crystal & system & functional & remark & ΔBE(O 1s) relative to the O mean in the defect-free film [eV] \\
\hline
InGaZnO$_4$ (amorphous, low density, 5.24 g/cm³) & O atom (neighbours Ga at 1.85 Å (which has 4 O), Ga at 1.85 Å (3 O), In at 2.25 Å (6 O), In at 2.47 Å (6 O); 2.79 Å from the defect) at an O vacancy holding two H (charge 0; as two H on metals; the missing O was bonded to 2 Ga and 1 Zn; nearest metals Ga at 1.9 Å, Zn at 2.1 Å, Ga at 2.2 Å, In at 3.4 Å and Ga at 3.7 Å) & LAK ΔSCF on r2SCAN geometries & not checked against measurements; a learned potential made the glass & 0.10 \\